Simulation summary

* Cu2Hg0.25Co0.75GeS4 [I-42m, No. 121], random-alloy phase: r²SCAN alloy formation energy relative to the end members 3.5 meV atom⁻¹, ΔH_mix/[x(1 − x)] 0.148 eV per shared site, net spin moment ms 0.00 μ_B/atom
* Mn0.5Mg0.5Se [P63mc, No. 186], random-alloy phase: r2SCAN+rVV10 alloy formation energy relative to the end members 7.5 meV atom⁻¹, ΔH_mix/[x(1 − x)] 0.060 eV per shared site, net spin moment ms 0.00 μ_B/atom
* CuFe0.25Ga0.75S2 [I-42d, No. 122], random-alloy phase: r²SCAN alloy formation energy relative to the end members 5.3 meV atom⁻¹, ΔH_mix/[x(1 − x)] 0.114 eV per shared site, net spin moment ms 0.00 μ_B/atom, departure of the cell volume from Vegard's law (positive if larger) 0.3 %
* ZnAl1.75V0.25O4 [I41/amd, No. 141], random-alloy phase: r2SCAN+U alloy formation energy relative to the end members 6.9 meV atom⁻¹, ΔH_mix/[x(1 − x)] 0.221 eV per shared site, net spin moment ms 0.00 μ_B/atom, D_calc 4.69 g/cm³, departure of the cell volume from Vegard's law (positive if larger) 0.1 %
* Zn0.25Mn0.75Se [F-43m], random alloy: r²SCAN alloy formation energy relative to the end members 7.7 meV atom⁻¹, ΔH_mix/[x(1 − x)] 0.082 eV per shared site, net spin moment ms 0.00 μ_B/atom, departure of the cell volume from Vegard's law (positive if larger) 0.2 %
* NbFe0.25Rh0.75P [Pnma], random alloy: r²SCAN alloy formation energy relative to the end members 5.6 meV atom⁻¹, ΔH_mix/[x(1 − x)] 0.090 eV per shared site, net spin moment ms 0.13 μ_B/atom, departure of the cell volume from Vegard's law (positive if larger) 0.7 %
* Ru0.125Zn0.875O [P63mc, No. 186], random-alloy phase: r²SCAN alloy formation energy relative to the end members 76.7 meV atom⁻¹, ΔH_mix/[x(1 − x)] 1.403 eV per shared site, net spin moment ms 0.19 μ_B/atom, departure of the cell volume from Vegard's law (positive if larger) 2.4 %
* Mg0.625Ni0.375WO4 [P2/c, No. 13], random-alloy phase: r2SCAN+U alloy formation energy relative to the end members 0.6 meV atom⁻¹, net spin moment ms 0.00 μ_B/atom
* Y0.333Gd2.667GaO6 [Cmc21, No. 36], random-alloy phase: r²SCAN alloy formation energy relative to the end members 0.7 meV atom⁻¹, net spin moment ms 0.00 μ_B/atom